{"compound": "Bi5Ru2O12", "space_group": "C2/m", "method": "r²SCAN", "G [GPa]": 44.3, "Young's modulus [GPa]": 118, "Poisson's ratio ν": 0.33, "density [g/cm³]": 8.73, "hydrostatic bulk modulus [GPa]": 113, "universal elastic anisotropy index": 1.1}
{"compound": "TaCoB4", "space_group": "P6/mmm, hexagonal", "method": "r²SCAN", "G [GPa]": 166, "Young's modulus [GPa]": 420, "Poisson's ratio ν": 0.27, "density [g/cm³]": 9.68, "hydrostatic bulk modulus [GPa]": 286, "universal elastic anisotropy index": 0.82}
{"compound": "LaMgRh", "space_group": "Pnma, orthorhombic", "method": "r²SCAN", "G [GPa]": 23.1, "Young's modulus [GPa]": 62.5, "Poisson's ratio ν": 0.35, "density [g/cm³]": 6.52, "hydrostatic bulk modulus [GPa]": 70.1, "universal elastic anisotropy index": 0.44}
{"compound": "LaP7", "space_group": "P2_1/c, monoclinic", "method": "r²SCAN", "G [GPa]": 41.1, "Young's modulus [GPa]": 100, "Poisson's ratio ν": 0.22, "density [g/cm³]": 3.57, "hydrostatic bulk modulus [GPa]": 59.9, "universal elastic anisotropy index": 0.06, "experimental value": "density = 3.67 g/cm³ (single crystal, X-ray diffraction)"}
{"compound": "ThAl4C4", "space_group": "I4/m, tetragonal", "method": "r²SCAN", "G [GPa]": 113, "Young's modulus [GPa]": 279, "Poisson's ratio ν": 0.23, "density [g/cm³]": 5.72, "hydrostatic bulk modulus [GPa]": 172, "universal elastic anisotropy index": 0.18}
{"compound": "BaAu3Ge", "space_group": "P4/nmm, tetragonal", "method": "r²SCAN", "G [GPa]": 22.5, "Young's modulus [GPa]": 61.2, "Poisson's ratio ν": 0.36, "density [g/cm³]": 11.3, "hydrostatic bulk modulus [GPa]": 71.9, "universal elastic anisotropy index": 1.4}
{"compound": "RbDyO2", "space_group": "R-3m, rhombohedral", "method": "r²SCAN", "G [GPa]": 52.9, "Young's modulus [GPa]": 133, "Poisson's ratio ν": 0.25, "density [g/cm³]": 6.82, "hydrostatic bulk modulus [GPa]": 88.7, "universal elastic anisotropy index": 0.81}
{"compound": "CuGePSe", "space_group": "R3m, rhombohedral", "method": "r²SCAN", "G [GPa]": 35.0, "Young's modulus [GPa]": 91.4, "Poisson's ratio ν": 0.30, "density [g/cm³]": 5.02, "hydrostatic bulk modulus [GPa]": 77.3, "universal elastic anisotropy index": 0.66}
{"compound": "LaCu2Ga", "space_group": "R-3m, rhombohedral", "method": "r²SCAN", "G [GPa]": 27.3, "Young's modulus [GPa]": 73.4, "Poisson's ratio ν": 0.35, "density [g/cm³]": 7.15, "hydrostatic bulk modulus [GPa]": 78.7, "universal elastic anisotropy index": 1.5}
{"compound": "CsAsF4", "space_group": "P2_1, monoclinic", "method": "r²SCAN", "G [GPa]": 5.7, "Young's modulus [GPa]": 15.2, "Poisson's ratio ν": 0.33, "density [g/cm³]": 3.76, "hydrostatic bulk modulus [GPa]": 14.1, "universal elastic anisotropy index": 1.8}
{"compound": "CaSc2In3", "space_group": "P4/mmm, tetragonal", "method": "r²SCAN", "G [GPa]": 26.0, "Young's modulus [GPa]": 67.5, "Poisson's ratio ν": 0.30, "density [g/cm³]": 5.44, "hydrostatic bulk modulus [GPa]": 56.5, "universal elastic anisotropy index": 4.9}
{"compound": "CoPd5Se", "space_group": "P4/mmm, tetragonal", "method": "r²SCAN", "G [GPa]": 49.9, "Young's modulus [GPa]": 135, "Poisson's ratio ν": 0.35, "density [g/cm³]": 10.2, "hydrostatic bulk modulus [GPa]": 152, "universal elastic anisotropy index": 0.39}
{"compound": "Rh2GeSb", "space_group": "P2_1/m, monoclinic", "method": "r²SCAN", "G [GPa]": 74.8, "Young's modulus [GPa]": 194, "Poisson's ratio ν": 0.30, "density [g/cm³]": 9.80, "hydrostatic bulk modulus [GPa]": 159, "universal elastic anisotropy index": 0.34}
{"compound": "Co3MnN4", "space_group": "I-42m, tetragonal", "method": "r²SCAN", "G [GPa]": 64.2, "Young's modulus [GPa]": 169, "Poisson's ratio ν": 0.32, "density [g/cm³]": 6.03, "hydrostatic bulk modulus [GPa]": 156, "universal elastic anisotropy index": 0.52}
{"compound": "Nb3ZnC2", "space_group": "P6_3/mmc, hexagonal", "method": "r²SCAN", "G [GPa]": 125, "Young's modulus [GPa]": 309, "Poisson's ratio ν": 0.24, "density [g/cm³]": 7.56, "hydrostatic bulk modulus [GPa]": 193, "universal elastic anisotropy index": 0.18}
{"compound": "Ba3WO6", "space_group": "P2_1/c, monoclinic", "method": "r²SCAN", "G [GPa]": 32.1, "Young's modulus [GPa]": 87.2, "Poisson's ratio ν": 0.36, "density [g/cm³]": 6.77, "hydrostatic bulk modulus [GPa]": 104, "universal elastic anisotropy index": 1.6}
{"compound": "CaCoC", "space_group": "P21/c", "method": "r²SCAN", "G [GPa]": 45.2, "Young's modulus [GPa]": 119, "Poisson's ratio ν": 0.32, "density [g/cm³]": 4.29, "hydrostatic bulk modulus [GPa]": 100, "universal elastic anisotropy index": 1.8}
{"compound": "Bi2Te2S", "space_group": "P2_1/m, monoclinic", "method": "r2SCAN+rVV10", "G [GPa]": 12.1, "Young's modulus [GPa]": 32.4, "Poisson's ratio ν": 0.35, "density [g/cm³]": 7.23, "hydrostatic bulk modulus [GPa]": 33.7, "universal elastic anisotropy index": 3.4, "experimental value": "Bi2Te2S (tetradymite, R-3m): density = 7.581 g/cm³ (natural mineral)"}
{"compound": "HfFe4Ni15", "space_group": "P4/mmm, tetragonal", "method": "r²SCAN", "G [GPa]": 103, "Young's modulus [GPa]": 265, "Poisson's ratio ν": 0.29, "density [g/cm³]": 9.49, "hydrostatic bulk modulus [GPa]": 208, "universal elastic anisotropy index": 0.68}
{"compound": "VCoRhGa", "space_group": "F-43m, cubic", "method": "r²SCAN", "G [GPa]": 80.0, "Young's modulus [GPa]": 213, "Poisson's ratio ν": 0.33, "density [g/cm³]": 9.12, "hydrostatic bulk modulus [GPa]": 213, "universal elastic anisotropy index": 2.0}
{"compound": "half-Heusler DyAuPb", "method": "r²SCAN", "G [GPa]": 39.8, "Young's modulus [GPa]": 103, "Poisson's ratio ν": 0.29, "density [g/cm³]": 12.1, "hydrostatic bulk modulus [GPa]": 82.3, "universal elastic anisotropy index": 0.10}
{"compound": "RhIr2Sn4", "space_group": "R-3m, rhombohedral", "method": "r²SCAN", "G [GPa]": 52.0, "Young's modulus [GPa]": 139, "Poisson's ratio ν": 0.34, "density [g/cm³]": 11.3, "hydrostatic bulk modulus [GPa]": 144, "universal elastic anisotropy index": 0.98}
{"compound": "Pd2ZnAl6", "space_group": "C2/m, monoclinic", "method": "r²SCAN", "G [GPa]": 49.6, "Young's modulus [GPa]": 131, "Poisson's ratio ν": 0.32, "density [g/cm³]": 5.41, "hydrostatic bulk modulus [GPa]": 121, "universal elastic anisotropy index": 0.66}
{"compound": "Mg2Pd3Si2", "space_group": "R3m, rhombohedral", "method": "r²SCAN", "G [GPa]": 42.6, "Young's modulus [GPa]": 114, "Poisson's ratio ν": 0.34, "density [g/cm³]": 6.44, "hydrostatic bulk modulus [GPa]": 121, "universal elastic anisotropy index": 0.18}